First-principles data

DFT (LDA) predicts that neutral H in an interstitial position (H_i) in zinc-blende AsGa (#216) (32-atom cell) (remark: doubtful) has a net spin moment of the cell of 0.001 μB and a largest spin moment on one atom of 0.000 μB.
DFT-PBEsol gives a (100) film of NbSiAs (about 10 Å thick, with Sn for the outermost As) a density of states within about 0.2 eV of the Fermi level of 0.501 states/eV per atom.
DFT-PBEsol predicts that Ga substituting for Ir (Ga_Ir) in rutile-type IrO2 (1 in 8) has a substitution energy of -2.62 eV.
DFT-PBEsol gives As2Ga3P(11-20) (#156) (9.9 Å film) a surface energy of 0.74 J/m².
DFT-PBEsol predicts that P substituting for C (P_C) (site 3 of 5) in titanium niobium tantalum carbide (Ti2NbTa2C5) (#160) (20% P) has a density of states within about 0.4 eV of the Fermi level of 0.429 states/eV per atom.
DFT-PBEsol predicts that CoNiSn4 intermetallic (#123) has a density of states within about 0.4 eV of the Fermi level of 0.418 states/eV per atom.
r2SCAN+rVV10 predicts that a sheet of NiPS4 (C2/m) (2 layers) (remark: doubtful: differences from other cells or methods may come from unequal k-meshes, smearings or other settings) has a spin polarisation near the Fermi level of 99.89 %.
HSE06@PBE gives yttrium thallium zinc arsenide (Y3TlZnAs4) (#215) a calculated band gap of 1.37 eV.
revPBE predicts that a (11-20)-oriented surface of CoRhAl intermetallic (#156) (4.0 Å film) has a net magnetic moment of 0.62 μB per atom.
SevenNet-0 (machine-learned potential) gives a neutral vacancy on the La sublattice (V_La) in potassium lanthanum titanium oxide (KLaTi2O6) (#123) (40-atom cell, from the pure elements) a formation energy of 11.84 eV.
B3LYP gives Ge substituting for P (Ge_P) in wurtzite AlP (1 in 18) a calculated widest gap near the Fermi level of 1.874 eV, a calculated gap between filled and empty levels of 0.707 eV, a net spin moment of the cell of 1 μB and a largest spin moment on one atom of 0.204 μB. Experimentally, undoped AlP (F-43m) has a band gap of 2.5 eV (300 K).
PBEsol+U gives a (100)-oriented surface of sodium lanthanum titanium oxide (NaLaTi2O6) (#121) (10.9 Å film) (remark: doubtful: it includes the strain energy of another functional's geometry) a surface energy of 1.26 J/m².